DFT results

| Formula | Case | Functional | Remark | Principal value of A(⁶⁹Ga) closest to zero [MHz] | Middle principal value of A(⁶⁹Ga) by magnitude [MHz] | ⁶⁹Ga A-tensor eigenvalue of largest magnitude [MHz] |
|---|---|---|---|---|---|---|
| alpha-gallium nitride | manganese–tin complex (Mn(Ga)–Sn(Ga)), charge +1, spin 2, about C1 symmetry, nucleus: Ga with 4 N at 1.94 to 1.95 Å, 3.11 Å from the atom with the most spin | HSE06 | the isotropic part lacks core polarization | 12.9 | 13.9 | 16.3 |